DFT results

HSE06 gives orthorhombic ordered Na₀.₅Li₁.₅CuN (Pmm2) a calculated E_g^dir of 0.72 eV, a mass density of 3.17 g/cm3 and an E_compound − E_competing phases of 69 meV atom⁻¹.
r2SCAN+rVV10 predicts that tetragonal ThCrN₂H (P4₂/mnm) has a volume of 11.2 Å^3/atom.